Computed values

Q: What does HSE06 hybrid DFT give for Sc3Al5O12 in Ia-3d?
A: The calculated band gap is 5.84 eV.